{"compound": "BaScBSe4", "space_group": "P21/m", "method": "r2SCAN shifted to the HSE06 gap", "zero-frequency electronic refractive index": 2.58, "high-frequency relative permittivity": 6.66, "refractive index at 589 nm": 2.84, "double refraction at long wavelengths": 0.106, "Δn(589 nm)": 0.201, "direct absorption onset at α = 1 μm⁻¹ [eV]": 2.30}